At the LAK on r2SCAN geometries level, an O atom (bonded to 3 In and 1 Zn; 2.80 Å from the defect) at an O vacancy holding two H (charge 0; as two H on metals; the missing O was bonded to 3 In; nearest metals In at 2.0 Å, In at 2.1 Å, In at 2.3 Å, In at 2.8 Å and In at 3.3 Å) in amorphous In-Zn oxide (In:Zn = 5:1) (remark: such values missed their lab check; a learned potential made the glass; the sign means little, as η is near 1) shows a nuclear quadrupole coupling constant C_Q of ¹⁷O of 2.86 MHz. At the HSE06 on r2SCAN geometries level, an O atom (bonded to 3 Ga; 3.72 Å from the defect) at an O vacancy holding two H (charge +2; as one H on metal and a hydroxyl; the missing O was bonded to 2 Ga and 1 Zn; nearest metals Ga at 1.7 Å, Zn at 1.9 Å, Ga at 2.5 Å, Ga at 3.1 Å and In at 3.5 Å) in a-InGaZnO (In:Ga:Zn = 1:3:2) (remark: such values missed their lab check; a learned potential made the glass) shows a nuclear quadrupole coupling constant C_Q of ¹⁷O of 6.70 MHz. According to HSE06 on r2SCAN geometries, an O atom (bonded to 1 In and 3 Zn; 3.17 Å from the defect) at an O vacancy holding one H (charge -1; as H on metal; the missing O was bonded to 2 Ga and 1 Zn; nearest metals Ga at 2.0 Å, Ga at 2.2 Å, In at 2.6 Å, Zn at 2.6 Å and Ga at 3.3 Å) in low-density a-InGaZnO4 (ρ = 5.24 g/cm³) (remark: such values missed their lab check; a learned potential made the glass; it may ionize in a larger cell; metals trap two of the electrons, and in HSE06 such forms are almost never as stable as charge +1) has a nuclear quadrupole coupling constant C_Q of ¹⁷O of -1.49 MHz. According to HSE06 on r2SCAN geometries, an O atom (bonded to 1 In and 2 Ga; 3.50 Å from the defect) at an O vacancy holding two H (charge +2; as one H on metal and a hydroxyl; the missing O was bonded to 2 In and 2 Ga; nearest metals Ga at 1.8 Å, Ga at 2.2 Å, In at 2.4 Å, In at 2.5 Å and Zn at 3.5 Å) in a-InGaZnO (In:Ga:Zn = 4:2:3) (remark: such values missed their lab check; a learned potential made the glass; the sign means little, as η is near 1) has a nuclear quadrupole coupling constant C_Q of ¹⁷O of 4.36 MHz. According to HSE06 on r2SCAN geometries, an O atom (bonded to 1 Ga and 2 Zn; to 1 Ga and 3 Zn without the defect; 2.82 Å from the defect) at interstitial H (charge -1; as H on metal; nearest metals Ga at 1.5 Å, Zn at 2.2 Å, Zn at 2.3 Å, Zn at 2.9 Å and Zn at 3.4 Å) in a-GaZnO (Ga:Zn = 1:2) (remark: such values missed their lab check; a learned potential made the glass; usually not the lowest form at this charge) has a nuclear quadrupole coupling constant C_Q of ¹⁷O of 4.69 MHz. According to LAK on r2SCAN geometries, an O atom (bonded to 2 In and 2 Zn at 1.93 to 2.35 Å) in a-InGaZnO (In:Ga:Zn = 3:1:2) (pristine structure from quench run 6) (remark: such values missed their lab check; a learned potential made the glass) has a nuclear quadrupole coupling constant C_Q of ¹⁷O of -1.62 MHz. At the LAK on r2SCAN geometries level, an O atom (bonded to 3 In; 2.44 Å from the defect) at an O vacancy (charge 0; the missing O was bonded to 3 In; nearest metals In at 1.7 Å, In at 2.0 Å, In at 2.6 Å, Zn at 3.3 Å and In at 3.6 Å) in a-InGaZnO (In:Ga:Zn = 3:1:1) (remark: such values missed their lab check; a learned potential made the glass) shows a nuclear quadrupole coupling constant C_Q of ¹⁷O of 4.67 MHz. At the LAK on r2SCAN geometries level, an O atom (bonded to 3 In at 2.03 to 2.12 Å) in amorphous In-Ga-Zn oxide (In:Ga:Zn = 10:1:1) (defect-free, quenched sample 3) (remark: such values missed their lab check; a learned potential made the glass) shows a nuclear quadrupole coupling constant C_Q of ¹⁷O of -2.71 MHz. At the HSE06 on r2SCAN geometries level, an O atom (bonded to 3 In and 1 Zn; 2.97 Å from the defect) at interstitial H (charge +1; as a hydroxyl; nearest metals Zn at 2.5 Å, In at 2.5 Å, In at 2.7 Å, In at 2.7 Å and In at 2.8 Å) in a-InZnO (In:Zn = 1:2) (remark: such values missed their lab check; a learned potential made the glass) shows a nuclear quadrupole coupling constant C_Q of ¹⁷O of 2.73 MHz. According to DFT (r2SCAN), an O atom (bonded to 1 In, 1 Ga and 1 Zn at 1.83 to 2.11 Å) in amorphous In-Ga-Zn oxide (In:Ga:Zn = 1:3:6) (defect-free, quenched sample 3) (remark: such values missed their lab check; a learned potential made the glass) has a nuclear quadrupole coupling constant C_Q of ¹⁷O of 4.97 MHz and a quadrupolar asymmetry of 0.83. According to LAK on r2SCAN geometries, an O atom (bonded to 2 In and 1 Ga at 1.83 to 2.17 Å) (the higher in coupling of 2 such) in a-InGaO (In:Ga = 3:1) (pristine structure from quench run 2) (remark: such values missed their lab check; a learned potential made the glass) has a nuclear quadrupole coupling constant C_Q of ¹⁷O of 5.15 MHz. According to LAK on r2SCAN geometries, an O atom (bonded to 2 In and 1 Zn; 3.07 Å from the defect) at an O vacancy holding one H (charge -1; as H on metal; the missing O was bonded to 4 In; nearest metals Ga at 1.7 Å, In at 1.7 Å, In at 1.8 Å, In at 3.2 Å and Zn at 3.6 Å) in amorphous In-Ga-Zn oxide (In:Ga:Zn = 4:1:1) (remark: such values missed their lab check; a learned potential made the glass; it may ionize in a larger cell; metals trap two of the electrons, and in HSE06 such forms are almost never as stable as charge +1) has a nuclear quadrupole coupling constant C_Q of ¹⁷O of 4.45 MHz. At the LAK on r2SCAN geometries level, an O atom (bonded to 2 In and 1 Zn; 3.17 Å from the defect) at an O vacancy holding one H (charge +1; as H on metal; the missing O was bonded to 4 In; nearest metals In at 2.0 Å, In at 2.3 Å, In at 2.5 Å, In at 2.7 Å and In at 3.6 Å) in a-InGaZnO (In:Ga:Zn = 2:1:1) (remark: such values missed their lab check; a learned potential made the glass) shows a nuclear quadrupole coupling constant C_Q of ¹⁷O of 4.65 MHz. At the DFT (r2SCAN) level, an O atom (bonded to 1 In and 3 Zn at 2.01 to 2.11 Å) in a-InGaZnO (In:Ga:Zn = 1:1:2) (pristine structure from quench run 4) (remark: such values missed their lab check; a learned potential made the glass) shows a nuclear quadrupole coupling constant C_Q of ¹⁷O of -3.26 MHz and a quadrupolar asymmetry of 0.42. At the LAK on r2SCAN geometries level, an O atom (bonded to 2 In and 2 Zn at 1.95 to 2.18 Å) in a-InZnO (In:Zn = 1:1) (pristine structure from quench run 4) (remark: such values missed their lab check; a learned potential made the glass; the sign means little, as η is near 1) shows a nuclear quadrupole coupling constant C_Q of ¹⁷O of -1.47 MHz. According to HSE06 on r2SCAN geometries, an O atom (bonded to 3 Ga; 3.16 Å from the defect) at an O vacancy holding one H (charge -1; as H on metal; the missing O was bonded to 3 Ga; nearest metals Ga at 1.6 Å, In at 1.8 Å, Ga at 2.1 Å, Ga at 3.1 Å and Ga at 3.4 Å) in amorphous In-Ga oxide (In:Ga = 1:5) (remark: such values missed their lab check; a learned potential made the glass; metals trap two of the electrons, and in HSE06 such forms are almost never as stable as charge +1) has a nuclear quadrupole coupling constant C_Q of ¹⁷O of 5.54 MHz.